When PtIn in P6_3/mmc is calculated with r2SCAN meta-GGA, the ρ is 12.66 g/cm³, the energy relative to the most stable decomposition products is -34 meV per atom, the E_coh is 4.67 eV/atom and the electronic density of states at the Fermi level N(EF) is 0.30 per eV per atom.

When YInO2 in R-3m is calculated with r2SCAN meta-GGA, the calculated minimum vertical gap between the valence and conduction bands is 1.09 eV.

We ran r²SCAN+rVV10 on TlLuTe2 in P-3m1 and found that its calculated minimum vertical gap between the valence and conduction bands is 1.80 eV.

We ran PET-MAD on the (112) surface plane of LaRu2SiN in Cmcm and found that its adsorption energy of intact N2 from a machine-learned potential, with geometries optimized by the same potential is -0.98 eV.